Q: What does r²SCAN give for orthorhombic NaH₂PO₄·H₂O [#33]?
A: The n-type DOS effective mass is 0.53 m_e, the effective density of states in the conduction band at 300 K is 9.7e+18 cm⁻³, the energy separation to the next conduction band is 2.29 eV, the mh is 16 m_e, the mh* (DOS) is 15 m_e and the VB effective density of states at 300 K is 1.5e+21 cm⁻³.

Q: What does r²SCAN give for monoclinic MnAsO₂At [#11]?
A: The mean atoms-in-molecules (AIM) basin volume for Mn is 12.4 Å3, the mean atoms-in-molecules (AIM) basin volume for As is 14.3 Å3, the mean atoms-in-molecules (AIM) basin volume for O is 13.0 Å3 and the mean atoms-in-molecules (AIM) basin volume for At is 41.3 Å3.